Simulation summary

With PBEsol ΔSCF on r2SCAN+rVV10 geometries, we obtain for a surface Co atom (bonded to H and 9 Co; level with the adsorbate-free surface's top heavy atom; one of 3 alike) beside reacted HI (split into I (on Co) and H (on Co)) on uncovered (0001) face of cobalt (at a coverage of 1.19/nm²) (remark: its lab check passed, but had no case like this; its calibration, in a metal, may not carry over; other products may be lower; about the mean of a spin-split line) a BE(Co 2p3/2) relative to the Fermi edge with single-line experimental calibration of 778.19 eV.